r2SCAN run on TaZr2HfRbN5 (R3m) finished: net magnetic moment μ = 0.00 μ_B/atom
r2SCAN run on Ba2BeAl2Si3O12 (R3) finished: net magnetic moment μ = 0.00 μ_B/atom
r2SCAN run on (051)-oriented Sn2GaPt3Hf3 surface (Imm2) finished: specific surface energy = 1.77 J/m^2
r2SCAN run on NbRh3Pd2 (P-3m1) finished: density = 11.63 g/cm^3, energy relative to competing phases = 33 meV per atom, crystal binding energy relative to isolated atoms = 5.53 eV/atom, density of states at the Fermi energy = 0.85 per eV per atom
r2SCAN run on Cu4V5 (I4/mmm) finished: maximum local magnetic moment = 1.44 Bohr magnetons, net magnetization = 0.00 T, spin polarization ratio at the Fermi energy (absolute value) = 0.00 %, energy gain of the FM state over the most stable alternative spin configuration = -52.1 meV per magnetic atom
HSE06 run on TcSn2Zr12SiO32 (P1) finished: calculated electronic band gap = 3.63 eV
r2SCAN+rVV10 run on Al3SbTe2Se (Pca2_1) finished: net magnetic moment μ = 0.00 μ_B/atom
r2SCAN+rVV10 run on YHfTe4 (P2/m) finished: formation energy per atom = -1.10 eV/atom
r2SCAN+U run on CrLaO3 (Pnma) finished: density = 6.73 g/cm^3, energy relative to competing phases = -127 meV per atom; vs measured: density = 6.74 g/cm³ (perovskite)
r2SCAN+rVV10 run on Sn2RbCsI4Br2 (P2_1) finished: atomic volume = 42.1 Å³ per atom
r2SCAN run on AlPd2La2 (Immm) finished: formation energy per atom = -0.82 eV/atom
r2SCAN run on Heusler AlMnIr2 (Fm-3m) finished: net magnetic moment μ = 0.00 μ_B/atom
r2SCAN+rVV10 run on Ga3SbBr6 (P2_1) finished: density = 4.13 g/cm^3, crystal binding energy relative to isolated atoms = 2.81 eV/atom
r2SCAN run on NpY3Ge3 (R3c) finished: density = 6.83 g/cm^3, crystal binding energy relative to isolated atoms = 4.96 eV/atom, density of states at the Fermi energy = 0.084 per eV per atom
r2SCAN run on AlYSi (I4_1md) finished: density = 3.93 g/cm^3, energy relative to competing phases = -11 meV per atom, crystal binding energy relative to isolated atoms = 4.80 eV/atom, density of states at the Fermi energy = 0.07 per eV per atom
r2SCAN+U run on Tl2Ba5Mn5S12O48 (P1) finished: formation energy per atom = -2.04 eV/atom
r2SCAN+U run on V2P3O12 (R-3) finished: density = 2.98 g/cm^3, energy relative to competing phases = 29 meV per atom
the study of a defect (r2SCAN, against HSE06's band edges) run on Cu2Rb2TeS (P2_1/m), Ni_Cu defect finished: E_f(defect) at E_F = (E_V + E_C)/2 for the most favorable chemical potentials = 0.77 eV
a constant relaxation time in r2SCAN with spin-orbit coupling run on SnGe2Si (I-42d), temperature: 300, doping: 20 finished: thermopower at 300 K for electron doping of 10²⁰ cm⁻³ within the constant scattering time approximation = -114 uV/K, S (p-type, 10²⁰ cm⁻³, 300 K, constant τ) = 84 uV/K
a fit to the RPA's screening (on r2SCAN's bands) run on HgCdSi2As4 (I-4) finished: reciprocal screening length = 1.20 Å⁻¹
r2SCAN run on Mg12C15H16Cl24 (P3) finished: net magnetic moment μ = 0.00 μ_B/atom
r2SCAN+U run on CsSr7Cu4As7O32S (Pm) finished: density = 4.17 g/cm^3
r2SCAN run on (100)-oriented Au4BaRb2 surface (I-42d) finished: specific surface energy = 0.29 J/m^2
r2SCAN run on Ir2CoTa (P4/mmm), V_Co^{0} defect, cobalt chemical potential at its upper limit finished: formation enthalpy = 2.35 eV